First-principles data

r2SCAN+rVV10 predicts that MoCl5 adsorbed on a full inhibitor layer of butanethiol (bound by BuSH → C4H9S* + ½ H2; 5.9 per nm²), less one molecule per cell, on bare Mo(110) (1.54 nm² cell) (remark: it binds more strongly between the inhibitors; the adsorbed precursor is ionized, so this holds only at about one per cell) has a shortest distance from the molecule's Cl to an inhibitor's H of 2.59 Å, a height of the precursor's Mo above the undisturbed layer's top heavy atom of 1.5 Å and a net Bader charge of the adsorbed molecule of -0.89 e.
r2SCAN+rVV10 predicts that MoCl5 adsorbed on a full inhibitor layer of pivalic acid (bound by tBuCOOH + NH2* → C5H9O2* + NH3; 3.4 per nm²) on amorphous Si3N4 with 4.3 NH2 and 4.3 NH per nm² (1.16 nm² cell) (remark: one patch of a glass that a learned potential made; the slab has a lower form) has a shortest distance from the molecule's Cl to an inhibitor's H of 2.91 Å, a height of the precursor's Mo above the undisturbed layer's top heavy atom of 2.3 Å and a net Bader charge of the adsorbed molecule of -0.20 e.
r2SCAN+rVV10 predicts that MoOCl4 adsorbed on a full inhibitor layer of pyridine (bound by pyridine → C5H4N* + ½ H2; 4.5 per nm²) on bare TiN(100) (1.78 nm² cell) (remark: the adsorbed precursor is ionized, so this holds only at about one per cell) has a shortest distance from the molecule's Cl to an inhibitor's H of 2.60 Å, a height of the precursor's Mo above the undisturbed layer's top heavy atom of 2.1 Å and a net Bader charge of the adsorbed molecule of -0.91 e.
r2SCAN+rVV10 gives HfCl4 adsorbed on a full inhibitor layer of trimethylamine (bound by NMe3 → C3H8N* + ½ H2; 3.4 per nm²), less one molecule per cell, on pristine W(110) (surface cell area 1.48 nm²) a shortest distance from the molecule's Cl to an inhibitor's H of 2.75 Å, a height of the precursor's Hf above the undisturbed layer's top heavy atom of 2.2 Å and a net Bader charge of the adsorbed molecule of -0.12 e.
r2SCAN+rVV10 gives TaCl5 adsorbed on a full inhibitor layer of aniline (bound by aniline → C6H6N* + ½ H2; 5.4 per nm²) on pristine Cu(111) (surface cell area 1.48 nm²) a shortest distance from the molecule's Cl to an inhibitor's H of 2.78 Å, a height of the precursor's Ta above the undisturbed layer's top heavy atom of 3.7 Å and a net Bader charge of the adsorbed molecule of -0.14 e.